Within DFT-PBEsol, Hg3PAs (P-6m2) is found to have a density of 9.186 g/cc, an average distance from each atom to its closest neighbor of 2.596 angstrom, a lattice constant a of 4.281 angstrom, a cell length c of 8.059 angstrom and an average first-shell bond length around the Hg site of 2.733 angstrom.
Within DFT-PBE, orthorhombic SiC (Imm2, No. 44) is found to have a density of 3.118 g/cc, an average distance from each atom to its closest neighbor of 1.792 angstrom, a lattice constant a of 2.806 angstrom, a cell length b of 3.108 angstrom, a cell length c of 24.48 angstrom and an average C-site bond length (4 nearest neighbors) of 1.800 angstrom. Experiment gives SiC (α (hexagonal), P63mc) a density of 3.21 g/cm³.